Calculated properties

IrRhCoCu (space group P3m1), Ni substituting for Co, 1 in 9
functional: MACE-MPA-0 (machine-learned potential)
energy of substitution: 0.07 eV

Mg$_2$SnZnO$_4$ (space group #25), Zn-site Au, 1 of 4 replaced
functional: mBEEF
remark: doubtful: it includes the strain energy of another functional's geometry
energy of substitution: 1.05 eV